Calculated properties

Within r2SCAN, the recoil ejection of SiF from the surface of initially clean asymmetric-dimer Si(100)-p(2×2) with F added to a coverage of 6.8 × 10¹⁴ atoms/cm² (surface-normal impulse toward the vacuum on all of SiF, linked to the slab by 3 Si–Si bonds, its Si located 1.51 Å below the uppermost atom, 1.18 nm² cell at 0 K) (remark: this method missed its lab check on differences between elements' cohesive energies) is found to have a single-point removal energy of neutral SiF with no geometry optimization of 6.28 eV.